DFT results

Within HSE06, CaHgI₂(112̄0) (R3̄m) (19.7 Å thick film) is found to have an ionization energy of 6.01 eV.
The (100) surface of Ag2InBS4 (I-4) (8.3 Å film) was studied in HISS, where its ionization energy equals 6.24 eV.
GaAlN₂(100) (Pna2₁) (8.2 Å thick film) was studied in WC, where its ionization energy equals 5.70 eV.
Within mTASK, ZnSi₂O₅(001) (Cmcm) (14.6 Å thick film) is found to have an ionization energy of 7.49 eV.
SrOs₂O₆(112̄0) (P3̄1m) (10.6 Å thick film) was studied in r²SCAN+D3(BJ)-ATM (remark: doubtful: the cells may differ in a second way, such as a distortion that only some of them made, so their differences needn't come from the stated change), where its ionization energy equals 4.68 eV.
Within r²SCAN, UV₂O₆(112̄0) (P3̄1m) (4.9 Å thick film) (remark: doubtful) is found to have an ionization energy of 4.63 eV.
Neutral Sn_Se (next to 2 Ge and 1 Sn) in a sheet of Ge₆SnSe₈ (30-atom host supercell) was studied in LDA, where its ionization energy equals 5.13 eV.
Within HSE06, MgSn₂Sb₂(010) (Cmc2₁) (8.6 Å thick film) (remark: doubtful: this k-mesh is coarse for a metal) is found to have an ionization energy of 4.58 eV.
Within r²SCAN, CsLiHgF₆(112̄0) (P312) (8.2 Å thick film) (remark: doubtful: the cells may differ in a second way, such as a distortion that only some of them made, so their differences needn't come from the stated change) is found to have an ionization energy of 7.70 eV.
Within PBEsol, an isolated sheet of ZrW₂O₈ is found to have an ionization energy of 8.95 eV.
An isolated sheet of Hf₃ZrSe₆Te₂ (Cm) (2 ML) was studied in HISS+SOC, where its ionization energy equals 5.47 eV.
Within vdW-DF2, the (010) surface of AgMnO4 (P21/c) (12.5 Å film) is found to have an ionization energy of 6.82 eV.